## MoPtPdNi (space group P4mm), (110) slab, 7.7 Å film
HISS+SOC results
calculated bandgap energy: 0.0 eV

## Sc$_{3}$ZrSn$_{2}$N$_{2}$ (space group P3m1), Nb-for-Zr substitution, 1 in 4
r2SCAN results
ΔE$_{sub}$: 1.1 eV

## HgAl$_{2}$S$_{4}$ (space group I-4), neutral S monovacancy, 35-atom cell
HSE12s results
calculated largest spacing between adjacent energy levels near the Fermi level: 2.839 eV
calculated electronic gap between occupied and empty levels: 2.839 eV

## HfZr$_{2}$NbN$_{4}$ (space group P4/mmm), Ti-for-Zr substitution, 1 in 8
optB88-vdW results
remark: doubtful: it includes the strain energy of another functional's geometry
ΔE$_{sub}$: 0.2 eV

## PtPd$_{2}$Te$_{3}$Se$_{3}$ (space group P3m1), neutral Pd monovacancy (site 1 of 2), 36-atom cell
PBEsol results
electronic DOS in a window of about ±0.4 eV centered on the Fermi energy: 0.441 states/eV per atom

## Nb$_{2}$IrPdSi$_{2}$ (space group Pmc2$_{1}$), (010) slab, 7.3 Å film
PBEsol results
workfunction: 4.6 eV

## VSiTe (space group P4/nmm), sheet, 1 layer
HSE06+D3(BJ) results
workfunction: 4.5 eV

## ordered Cd$_{0.25}$Mg$_{0.5}$Hg$_{0.25}$S$_{0.75}$Se$_{0.25}$ (space group Amm2)
MS2 results
ΔH$_{f}$: -0.9 eV per atom